Calculated properties

Compound, System, Method, Remark, "Infrared intensity (per cell, field normal to the surface) [km/mol]"
α-cristobalite SiO2(101) with 4.9 single silanols per nm², "band of the rock of CH3 bonded to N (mixed with the bend of OH bonded to Si; the higher in wavenumber of 2 such; one mode per cell) at the reacting site after the step O-HfCl3* + MeNH2 → O-HfCl2(NHMe)* + HCl (earlier: HfCl4 binds at O-H and loses Cl as HCl), 1.6 nm² cell", r²SCAN+rVV10, not checked against measurements; the product may have lower forms, 3.2